Simulation summary

Compound  Case  Functional  Remark  Result
Si(100)-(2×1), with one H on each dimer atom  etch step (*Si)2(*SiH)CH + HCl(g) → (*Si)(*SiH)CH2 + *SiCl (HCl breaking the C-Si back bond; C in place of the reacting Si atom), 1.18 nm² cell  r2SCAN+rVV10  not checked against measurements  energy of adsorption before reaction (negative = favourable) -0.24 eV; product energy relative to the separated reactants -0.34 eV
α-cristobalite SiO2(101) with 4.9 single silanols per nm²  etch step (*O)2TiF2 + H2O(g) → (*O)TiF2(OH) + *OH (H2O breaking the Ti-O back bond; once the site has reacted with 1 HF; Ti in place of the reacting Si atom; the site also has a dative bond to *OH), 1.63 nm² cell  RPBE//r2SCAN+rVV10  not checked against measurements  energy of adsorption before reaction (negative = favourable) -0.10 eV; product energy relative to the separated reactants 0.41 eV
Cl-covered Si₀.₅Ge₀.₅(001)-2×1, coherently strained to Si (−2.0% in-plane strain)  reaction SiCl2(g) + Cl* → SiCl3* (insertion in a surface bond) at a surface Si atom, cell cross-section 2.36 nm² parallel to the surface  ωB97M-V//r2SCAN+rVV10  not checked against measurements; one random arrangement of the alloy  ΔE_ads before reaction (negative if bound) -0.33 eV; reaction energy from separated reactants to product -1.53 eV